compound & space group & system & theory & E$_{surf}$ [J m⁻²] \\
\hline
Rh$_{7}$Ir$_{2}$ & #162 & (2$\bar{1}$$\bar{1}$2)-oriented surface & r2SCAN+rVV10 & 3.01 \\
ZrGe$_{2}$ & #63 & (001)-oriented surface & GGA-PBEsol & 1.36 \\